compound; symmetry; system; theory; remark; result
Co2AlSi2; P-3m1, #164; +1% equibiaxial strain in (0001); PET-OMat-S (machine-learned potential); without LO-TO splitting; top optical phonon 427 cm⁻¹
ZnAl2Se4; P-42m, #111; uniaxial [110] strain of +0.75%; r²SCAN; -; mean transverse strain -0.170 %